Simulation summary

crystal; system; theory; remark; result
non-crystalline InGaZnO₄ carrying 6.9 OH per nm² of surface; Cl atom (bonded to Si) of intact adsorbed SiH2Cl2, coverage 0.86 per nm²; r2SCAN+rVV10; "one small patch, and a learned potential made the glass; the surface is metastable, as it has a lower form; at best metastable, as a reacted form is lower"; "Cl-Si bond distance 2.11 Å; perpendicular height above the outermost heavy atom of the adsorbate-free substrate -1.3 Å"
Ir(111)-(2×2)-O (θ = 1/4, fcc sites); Cl atom (bonded to Si, and to Ir of the surface) of intact adsorbed SiCl4, coverage 0.98 per nm²; r2SCAN+rVV10; at best metastable, as a reacted form is lower; "Cl-Si bond distance 2.07 Å; adsorbate–surface Cl–Ir bond length 2.70 Å; perpendicular height above the outermost heavy atom of the adsorbate-free substrate 1.5 Å"
dried a-SiO₂ with strained, exposed Si atoms and 1.4 free OH groups per nm²; Cl atom (bonded to Si of the surface) of reacted AlCl3 (split into AlCl2 (on O) and Cl (on Si)), coverage 0.69 per nm²; r2SCAN+rVV10; "one small patch, and a learned potential made the glass; the surface is metastable, as it has a lower form; other products may be lower"; "adsorbate–surface Cl–Si bond length 2.02 Å; perpendicular height above the outermost heavy atom of the adsorbate-free substrate 0.5 Å"
non-crystalline Al₂O₃ carrying 7.2 OH per nm² of surface; "Cl atom (bonded to Si; accepting 2 H bonds from O) of intact adsorbed SiH3Cl, coverage 0.90 per nm²"; r2SCAN+rVV10; "one small patch, and a learned potential made the glass; the surface is metastable, as it has a lower form; a bond of the surface opens"; "Cl-Si bond distance 2.33 Å; shortest d(H···A) of the accepted O–H···A hydrogen bonds 2.14 Å; perpendicular height above the outermost heavy atom of the adsorbate-free substrate 0.3 Å"
clean (110) surface of RuAl; "Cl atom (in ClSi; bonded to Si) of reacted SiH2Cl2 (split into ClSi (on Ru), 2 × H (on Ru) and Cl (on Al and Ru)), coverage 1.00 per nm²"; r2SCAN+rVV10; other products may be lower; "Cl-Si bond distance 2.04 Å; perpendicular height above the outermost heavy atom of the adsorbate-free substrate 3.8 Å"
uncovered (0001) face of ruthenium; Cl atom (bonded to Si) of intact adsorbed SiCl2, coverage 0.99 per nm²; r2SCAN+rVV10; at best metastable, as a reacted form is lower; "Cl-Si bond distance 2.06 Å; perpendicular height above the outermost heavy atom of the adsorbate-free substrate 3.7 Å"
β-Si₃N₄ (0001) facet functionalized with NH₂ at 6.0/nm² and NH at 6.0/nm²; "Cl atom (bonded to Si; accepting an H bond from N; one of 2 alike) of intact adsorbed SiCl4, coverage 0.67 per nm²"; r2SCAN+rVV10; -; "Cl-Si bond distance 2.23 Å; acceptor···H separation in the H bond accepted from N–H 2.51 Å; perpendicular height above the outermost heavy atom of the adsorbate-free substrate 2.1 Å"
bare Si(100) in the p(2×2) buckled-dimer reconstruction; "Cl atom (bonded to Si of the surface; one of 3 alike) of reacted NbCl5 (split into Cl2Nb (on Si) and 3 × Cl (on Si)), coverage 0.85 per nm²"; r2SCAN+rVV10; other products may be lower; "adsorbate–surface Cl–Si bond length 2.07 Å; perpendicular height above the outermost heavy atom of the adsorbate-free substrate 1.5 Å"
bare Pnma-NiSi(010) (shortest cell edge along b); Cl atom (bonded to Si of the surface) of reacted SiMeCl3 (split into CH3Cl2Si (on Ni and Si) and Cl (on Si)), coverage 0.89 per nm²; r2SCAN+rVV10; "the thin slab distorts; the surface is metastable, as it has a lower form; other products may be lower"; "adsorbate–surface Cl–Si bond length 2.11 Å; perpendicular height above the outermost heavy atom of the adsorbate-free substrate 2.0 Å"